DFT results

Compound; System; Theory; Remark; Core-level F 1s binding energy (from the vacuum level of the adsorbate-free surface, calibrated to one measured line) [eV]
fluorinated monoclinic HfO2(-111), with 18.3 F per nm²; "surface F atom (bonded to Hf; 0.5 Å below the adsorbate-free surface's top heavy atom) beside intact adsorbed SiH2(NHtBu)2, coverage 0.76 per nm²"; r2SCAN ΔSCF on r2SCAN+rVV10 geometries; "its lab check passed, but had no case like this; the surface is metastable, as it has a lower form; a bond of the surface opens"; 691.16